Crystal; Symmetry; System; Method; Remark; Result
Cu3SbS4; P-43m; W substituting for Sb, 1 in 4; DFT-LDA; -; D(E) averaged from about 0.4 eV below to about 0.4 eV above E_F 0.303 states/eV per atom
tetragonal LaAu₄Ag₂; I4/mmm, #139; -; r²SCAN; -; D(E) averaged from about 0.4 eV below to about 0.4 eV above E_F 0.452 states/eV per atom
BaPdAuGe2; Cmme; Sr substituting for Ba, 1 in 6; HSE; -; D(E) averaged from about 0.4 eV below to about 0.4 eV above E_F 0.399 states/eV per atom
orthorhombic CaMn₄Al₈; Immm, #71; -; LAK; "not the ground state; doubtful"; D(E) averaged from about 0.4 eV below to about 0.4 eV above E_F 0.615 states/eV per atom
tetragonal Y₄AsSe₃; I4/mmm, #139; La incorporated on the Y sublattice (next to 2 As and 4 Se), 1/16 substitution; HSE; -; D(E) averaged from about 0.4 eV below to about 0.4 eV above E_F 0.349 states/eV per atom
monoclinic TiNbSi₄; C2/m, #12; neutral Ti-site vacancy, supercell of 36 atoms; GGA-PBEsol; -; D(E) averaged from about 0.4 eV below to about 0.4 eV above E_F 0.333 states/eV per atom
Hf4CoBi2; I4/mcm; -; HSE; -; D(E) averaged from about 0.4 eV below to about 0.4 eV above E_F 0.489 states/eV per atom
rhombohedral Ba₃MgLa₃Se₈; R3̄m, #166; neutral La-site vacancy, supercell of 30 atoms; HSE03; -; D(E) averaged from about 0.4 eV below to about 0.4 eV above E_F 0.096 states/eV per atom
Ti5Zn2Ga5; C2/m; Ta substituting for Ti (next to 6 Ga, 2 Ti and 4 Zn), 20% Ta; r2SCAN+SOC; -; D(E) averaged from about 0.4 eV below to about 0.4 eV above E_F 0.507 states/eV per atom
tetragonal WMoGeSi₃; P4/mmm, #123; Fe incorporated on the W sublattice (next to 2 Ge and 8 Si), 1/8 substitution; r²SCAN; -; "D(E) averaged from about 0.4 eV below to about 0.4 eV above E_F 0.128 states/eV per atom; spin polarization near the Fermi level 12.03 %; net spin magnetization integrated over the cell 1.994 Bohr magnetons; maximum local spin moment 2.058 Bohr magnetons"
monoclinic Ga₄Al₄N₇As; Cm, #8; neutral N-site vacancy (site 2 of 7), supercell of 32 atoms; r²SCAN; -; D(E) averaged from about 0.4 eV below to about 0.4 eV above E_F 0.073 states/eV per atom
trigonal Zr₈In₂C₃N₃; P3̄m1, #164; neutral Zr-site vacancy (next to 6 N), supercell of 48 atoms; r2SCAN+D3(BJ); -; D(E) averaged from about 0.4 eV below to about 0.4 eV above E_F 0.295 states/eV per atom